Compound, Space group, Case, Theory, Remark, Result
antimony–platinum neutral-atom pair in isolation, -, "lowest-energy electronic solution found, classical scattering integral over the repulsive part of the pair potential, energy as E_CM", scalar-relativistic CCSD(T), not checked against measurements, momentum-transport cross section for collisions at 100 eV 5.71 Å²; momentum-transport cross section for collisions at 300 eV 3.81 Å²
"Si(100)-(2×1), with one Cl on each dimer atom", -, "surface Si atom (bonded to 2 Si, and to 2 O of the adsorbate; 1.1 Å below the adsorbate-free surface's top heavy atom) beside intact adsorbed RuO4, coverage 0.85 per nm²", PBEsol ΔSCF on r2SCAN+rVV10 geometries, "its lab check passed, but had no case like this; at best metastable, as a reacted form is lower; a bond of the surface opens", "Si 2p3/2 core-level binding energy (CLBE, from the surface's pre-adsorption vacuum level, aligned to one measured peak) 106.22 eV; XPS chemical shift of Si 2p3/2 from the substrate component 1.22 eV"
a-Si₃N₄ with 4.3 NH₂/nm² and 4.3 NH/nm², -, "reaction N-H* + MoCl5 → N-MoCl4* + HCl at a full inhibitor layer of pinacolborane (bound by HBpin + H* → BC6H12O2* + H2; 1.7 per nm²), less one molecule per cell,, surface cell area 1.16 nm²", r2SCAN+rVV10, one patch of a glass that a learned potential made; the slab has a lower form, Mo–N distance of the forming or breaking bond in the activated complex 2.22 Å; shorter of the two reacting N-H distances at the TS 1.04 Å; longer of the two N-H distances involved in the reaction at the transition state 3.72 Å; Mo–Cl distance of the forming or breaking bond in the activated complex 3.18 Å; H–Cl distance of the forming or breaking bond in the activated complex 2.04 Å
copper, "Fm3̄m, No. 225", substitutional Na, optB86b-vdW on r2SCAN geometries, not checked against measurements, E_sol(Na) vs. bulk Na 1.45 eV
InGaZnO₄ in the amorphous state, -, "Zn atom (neighbours O at 1.92, 1.97 and 1.98 Å; H at 1.65 and 1.75 Å; nearest metal Zn at 2.95 Å; 1.65 Å from the defect) at an O vacancy holding two H (charge +1; as two H on metals; the missing O was bonded to 3 In and 1 Zn; nearest metals Zn at 1.7 Å, In at 2.3 Å, In at 2.3 Å, In at 2.5 Å and Zn at 3.0 Å)", HSE06 on r2SCAN geometries, a learned potential made the glass; the structure isn't a minimum in HSE06; the isotropic part lacks core polarization; this form is never the stable one in HSE06, ⁶⁷Zn isotropic hf coupling -66.2 MHz; ⁶⁷Zn hyperfine tensor eigenvalue closest to zero -54.7 MHz; principal value of A(⁶⁷Zn) with the second-largest magnitude -60.3 MHz; ⁶⁷Zn hyperfine coupling A_zz (largest-magnitude principal value) -83.5 MHz
NH₃ on AlN(0001) carrying F at a 3:4 ratio to the top Al atoms, -, "molecular adsorbate, areal density 1.00 nm⁻²", r2SCAN+rVV10, the slab has an unscreened polarization field; a bond of the surface opens, sum of the net atomic Bader charges over the adsorbate 0.05 e; change in vacuum level on adsorption 0.33 eV
MgCl₂ (101̄4) surface, -, "ligand transfer Cl* + HCOOH → HCOO* + HCl, which hands HCOO to a top Mg atom (originally bonded to 5 Cl), 1.56 nm² supercell", RPBE//r2SCAN+rVV10, not checked against measurements, "E_ads before reaction (negative = bound) -0.52 eV; energy of the separated products relative to the separated reactants 0.12 eV; E(adsorbed products) − E(separated reactants) 0.28 eV; ΔE_des of the gaseous product -0.17 eV; ΔE_rxn (separated reactants → separated products, lowest-energy surface configuration found) 0.14 eV"
amorphous In-Ga-Zn-O (In:Ga:Zn = 3:1:2), -, "Zn atom (bonded to 4 O; 3.45 Å from the defect) at an O vacancy holding one H (charge +1; as H on metal; the missing O was bonded to 2 In and 1 Ga; nearest metals Ga at 1.8 Å, In at 2.2 Å, In at 2.4 Å, Ga at 3.4 Å and Zn at 3.5 Å)", r2SCAN, "not checked against measurements; a learned potential made the glass; without the cell's charged background, about 0.2 eV higher per unit of positive charge; with the core hole its sign may differ", "ΔE_B(Zn 1s, initial state) with respect to the pristine-film Zn average -0.34 eV; initial-state ΔBE(Zn 1s) vs. the same atom without the defect -0.01 eV"